In experiments on MnAl3 (phase not stated) at ambient pressure, the band gap is 0 eV (metallic, no gap). With HISS, we obtain for cubic MnAl3 (space group Pm-3m, No. 221) (under 12 GPa pressure) a calculated band gap of 0.00 eV.